formula & space group & system & theory & remark & result \\
\hline
Cu1 La3 & Imm2 & (100) face, film 7.2 angstroms in thickness & r2SCAN & - & density of states within about 0.2 eV of the Fermi energy 1.096 states/eV per atom \\
FeCoNi & P4/mmm & (110) surface, 5.2 Å film & r2SCAN & - & average nearest-neighbor distance ⟨dNN⟩ 2.444 Å; extent of the slab's atomic coordinates along the surface normal 3.588 Å; minimum distance between any two atoms 2.418 Å \\
LaYAl2 & I4/mmm & - & HSEsol & - & density of states within about 0.4 eV of the Fermi energy 0.293 states/eV per atom \\
Ag3 Bi1 Cd2 O6 & C2/m & (010) face, film 5.1 angstroms in thickness & PBEsol & - & VBM depth below vacuum 5.1 eV \\
Au4 Hf1 Mn1 & P4/mmm & scandium replacing hafnium, 1/4 substitution & PET-OMat-S (machine-learned potential) & - & substitution energy -0.7 eV \\
Sr3Al2Ge4 & C2/m & (110) surface, 3.9 Å film & HSE06 & - & computed energy gap 0.6 eV \\
3C-SiC & F-43m & V substituting for Si, 6.25% V & LAK & - & net spin magnetization integrated over the cell 1 μ_B; maximum atom-resolved spin moment 0.999 μ_B \\
ordered Sn₀.₄Ge₀.₂Si₀.₄ & C2/m & (100) face, H-capped slab of thickness 10.4 Å & HSEsol & doubtful: this k-mesh is coarse for a metal & electron affinity 3.7 eV \\